Ca3Mg2Al (space group P4/mmm)
functional: PBEsol
density of states within about 0.4 eV of the Fermi level: 0.696 states/eV per atom

MoW2RuCN (space group Imm2)
functional: r2SCAN+SOC
density of states within about 0.4 eV of the Fermi level: 0.556 states/eV per atom
energy of mixing from Mo3RuCN and W3RuCN in the Imm2 structure: 7.453 meV/atom

PbGe5 (space group Cm)
functional: HSE06
density of states within about 0.4 eV of the Fermi level: 0.073 states/eV per atom

W3Te4 (space group P6_3/m), under uniaxial strain of +1.5% in the [1-100] direction
functional: SOGGA
density of states within about 0.4 eV of the Fermi level: 0.564 states/eV per atom
energy relative to the unstrained cell: 1.571 meV/atom
uniaxial stress, positive in tension: 1.446 GPa

MnWB4 (space group Immm)
functional: optB88-vdW
density of states within about 0.4 eV of the Fermi level: 0.499 states/eV per atom
spin polarisation near the Fermi level: 12.28 %
largest spin moment on one atom: 2.684 μB

ZrTiZn10 (space group C2/m)
functional: HSE06
density of states within about 0.4 eV of the Fermi level: 0.350 states/eV per atom
shear modulus (Hill average): 50.98 GPa
Young's modulus (Hill average): 128.8 GPa
highest zone-centre vibration of the computed cell: 247.1 cm⁻¹
Poisson's ratio (Hill average): 0.263
longitudinal speed of sound in a polycrystal: 4.746 km/s

Ta2TiCo9 (space group P-3m1), -3% (0001) biaxial strain
functional: r²SCAN
density of states within about 0.4 eV of the Fermi level: 0.846 states/eV per atom
energy relative to the unstrained cell: 41.14 meV/atom
mean in-plane stress, positive in tension: -20.41 GPa

ditungsten nitride (space group Pmmn)
functional: LDA
density of states within about 0.4 eV of the Fermi level: 0.345 states/eV per atom

Rh2PdAuNi4Ge4 (space group I4mm), +1.6% (001) biaxial strain
functional: HSEsol
density of states within about 0.4 eV of the Fermi level: 0.197 states/eV per atom
energy relative to the unstrained cell: 6.056 meV/atom
mean in-plane stress, positive in tension: 4.485 GPa

HfZrPtTe4S2 (space group Cm)
functional: rVV10
density of states within about 0.4 eV of the Fermi level: 0.377 states/eV per atom

Ta5Ge (space group P2/m)
functional: MS1
density of states within about 0.4 eV of the Fermi level: 0.784 states/eV per atom

Ru3Rh (space group Pm-3m)
functional: LDA
density of states within about 0.4 eV of the Fermi level: 0.996 states/eV per atom
shear modulus (Hill average): 222.6 GPa
Young's modulus (Hill average): 550.7 GPa
highest zone-centre vibration of the computed cell: 188.1 cm⁻¹
energy of mixing from Rh and Ru in the Fm-3m structure: -10.16 meV/atom
Poisson's ratio (Hill average): 0.237